Simulation summary

## NbSb2 (niobium antimonide) (C2/m, No. 12), (110) surface plane, 6.7-Å-thick slab
GGA-PBEsol results
average nearest-neighbor distance ⟨dNN⟩: 2.813 Å
slab thickness d between the centres of the outermost atoms: 5.657 Å
minimum nearest-neighbour distance: 2.806 Å

## Pd-Au-Sn compound PdAuSn8 (C222, No. 21), (010) surface plane, 17.3-Å-thick slab
GGA-PBEsol results
average nearest-neighbor distance ⟨dNN⟩: 2.777 Å
slab thickness d between the centres of the outermost atoms: 14.27 Å
minimum nearest-neighbour distance: 2.735 Å